Calculated properties

| Formula | Symmetry | Method | Remark | Cs<sub>4</sub>NBr–Cs<sub>4</sub>NCl mixing energy (P-43m endmembers as reference) [meV per atom] |
|---|---|---|---|---|
| Cs<sub>8</sub>N<sub>2</sub>BrCl | F-43m | r2SCAN | doubtful: the cell and its end members may not have kept one structure | 1.731 |